DFT results

1. NH3 adsorbed on Mo(110) precovered with 1.1 PhMe per nm², slab cell with a surface area of 1.75 nm²: rev-vdW-DF2 (remark: this method missed its lab check on clean surfaces) ΔE_ads (negative for stable adsorption) -0.94 eV
2. BH2F adsorbed on Rh(100): rev-vdW-DF2 (remark: this method missed its lab check; some starts fell apart, so it may be short-lived) ΔE_ads (negative for stable adsorption) -0.10 eV, energy of formation from BH3(g), HF(g) and H2(g) -1.52 eV
3. Ru(dmpd)2 adsorbed on Ru(0001) precovered with 0.6 dmpd per nm², 1.59 nm² cell, dmpd: 2,4-dimethylpentadienyl: optB88-vdW//rev-vdW-DF2 (remark: the same calculation in rev-vdW-DF2 missed its lab check on clean surfaces) ΔE_ads (negative for stable adsorption) -1.27 eV, E_ads − E_ads(clean surface), positive if weaker 0.15 eV
4. chd adsorbed on Ir(111) precovered with 1.9 (EtCp) per nm², 1.61 nm² cell, chd: 1,3-cyclohexadiene: RPBE//rev-vdW-DF2 (remark: the same calculation in rev-vdW-DF2 missed its lab check on clean surfaces) ΔE_ads (negative for stable adsorption) -0.33 eV